HSE06 with spin-orbit coupling where it matters, averaged at 300 K, over all directions predicts that YInTe<sub>2</sub> [R-3m] (carriers: both) has a mean hole mass in HSE06 of 0.16 mₑ.
HSE06 with spin-orbit coupling where it matters, averaged at 300 K, over all directions predicts that Zn4Te3Se [P-43m] has a mean hole mass in HSE06 of 0.49 mₑ.